{"compound": "Mn2Sb3", "space_group": "R-3c, no. 167", "method": "PET-OMat-S (machine-learned potential)", "formation energy [eV atom⁻¹]": 0.0}
{"compound": "NaTiSe2", "space_group": "C2/c, no. 15", "method": "LAK", "remark": "doubtful: it includes the strain energy of another functional's geometry", "formation energy [eV atom⁻¹]": -1.2}
{"compound": "Bi2STeH2", "space_group": "P-3m1, no. 164", "method": "WC", "formation energy [eV atom⁻¹]": 0.1}
{"compound": "CdHg2S2Se", "space_group": "Cmc21, no. 36", "method": "MS2", "remark": "doubtful: it includes the strain energy of another functional's geometry", "formation energy [eV atom⁻¹]": -0.3}
{"compound": "LiCdI3", "space_group": "C2/m", "method": "PBEsol+D3", "remark": "doubtful: it includes the strain energy of another functional's geometry", "formation energy [eV atom⁻¹]": -1.1}
{"compound": "Cs2CaMgAg2S4", "space_group": "C222, no. 21", "method": "PBEsol", "formation energy [eV atom⁻¹]": -1.1}
{"compound": "V7Ge", "space_group": "Pm-3, no. 200", "method": "r2SCAN", "formation energy [eV atom⁻¹]": -0.2}
{"compound": "KHSO3", "space_group": "P-1, no. 2", "method": "MACE-MPA-0 (machine-learned potential)", "formation energy [eV atom⁻¹]": -1.6}
{"compound": "La3Mg4Lu", "space_group": "P4/mmm, no. 123", "method": "rMS-RPBEl", "remark": "doubtful: it includes the strain energy of another functional's geometry", "formation energy [eV atom⁻¹]": -0.1}
{"compound": "Pt3Se4", "space_group": "R-3m, no. 166", "method": "r2SCAN+rVV10", "formation energy [eV atom⁻¹]": -0.4}
{"compound": "Hf3Ga3Al2", "space_group": "Pmmm, no. 47", "method": "PET-OMAD-S (machine-learned potential)", "formation energy [eV atom⁻¹]": -0.4}
{"compound": "BiNiO3", "space_group": "R3c", "method": "vdW-DF-C09", "remark": "doubtful: it includes the strain energy of another functional's geometry", "formation energy [eV atom⁻¹]": -1.2}
{"compound": "Ca2MgAu4Ga3", "space_group": "P-4m2", "method": "r2SCAN+SOC", "formation energy [eV atom⁻¹]": -0.6}
{"compound": "ZrNiSi2", "space_group": "Cmcm, no. 63", "method": "PBEsol", "formation energy [eV atom⁻¹]": -0.8}
{"compound": "NbIrPb", "space_group": "F-43m, no. 216", "method": "LDA", "formation energy [eV atom⁻¹]": -0.2}
{"compound": "Zr2Ir2GaAl", "space_group": "P-6m2", "method": "RPA@r2SCAN", "formation energy [eV atom⁻¹]": -0.8}